Calculated properties

Within derived from a search for surface states (r2SCAN), Ba3O4Zn (space group No. 167) is found to have a surface-to-bulk band gap ratio (semilocal DFT) of 84 %.
La2CrO6 (space group C2/c) was studied in derived from a search for surface states (r2SCAN) (remark: may differ on a face or cut of like energy), where its surface-to-bulk band gap ratio (semilocal DFT) equals 81 %.
P2Pb2Se6 (space group No. 14) was studied in derived from a search for surface states (r2SCAN+rVV10) (remark: may differ on a face or cut of like energy), where its surface-to-bulk band gap ratio (semilocal DFT) equals 98 %.
Within derived from a search for surface states (r2SCAN), Ag2AlInS3Se (space group No. 1) (remark: may differ on a face or cut of like energy) is found to have a surface-to-bulk band gap ratio (semilocal DFT) of 100 %.
fresnoite (Ba2O8Si2Ti) was studied in derived from a search for surface states (r2SCAN) (remark: may differ on a face or cut of like energy; a learned potential puts a cut that couldn't be used 0.42 J/m² lower), where its surface-to-bulk band gap ratio (semilocal DFT) equals 63 %.
Within derived from a search for surface states (r2SCAN), β-NOTa (space group No. 14) (remark: may differ on a face or cut of like energy) is found to have a surface-to-bulk band gap ratio (semilocal DFT) of 90 %.
Within derived from a search for surface states (r2SCAN), RaGe2O5 (space group Cmce) is found to have a surface-to-bulk band gap ratio (semilocal DFT) of 99 %.
Within derived from a search for surface states (r2SCAN), InN4PZn2 (space group No. 82) (remark: may differ on a face or cut of like energy) is found to have a surface-to-bulk band gap ratio (semilocal DFT) of 46 %.
Within derived from a search for surface states (r2SCAN), N2O3Zr3 (space group No. 63) (remark: may differ on a face or cut of like energy) is found to have a surface-to-bulk band gap ratio (semilocal DFT) of 93 %.
Ba8O24Sb4Zr3 (space group No. 164) was studied in derived from a search for surface states (r2SCAN), where its surface-to-bulk band gap ratio (semilocal DFT) equals 91 %.
Within derived from a search for surface states (r2SCAN), chalcopyrite AgAlTe2 (remark: may differ on a face or cut of like energy) is found to have a surface-to-bulk band gap ratio (semilocal DFT) of 100 %.
As4Be2SiSn (space group No. 82) was studied in derived from a search for surface states (r2SCAN) (remark: may differ on a face or cut of like energy), where its surface-to-bulk band gap ratio (semilocal DFT) equals 46 %.
Within derived from a search for surface states (r2SCAN), gudmundite (FeSSb) (remark: may differ on a face or cut of like energy) is found to have a surface-to-bulk band gap ratio (semilocal DFT) of 25 %.
Within derived from a search for surface states (r2SCAN), B2GaLuO6 (space group No. 148) is found to have a surface-to-bulk band gap ratio (semilocal DFT) of 85 %.
AgGaMgSe3 (space group No. 20) was studied in derived from a search for surface states (r2SCAN) (remark: may differ on a face or cut of like energy), where its surface-to-bulk band gap ratio (semilocal DFT) equals 100 %.
Ag2CdGeS4 (space group Pmn21) was studied in derived from a search for surface states (r2SCAN) (remark: may differ on a face or cut of like energy), where its surface-to-bulk band gap ratio (semilocal DFT) equals 100 %.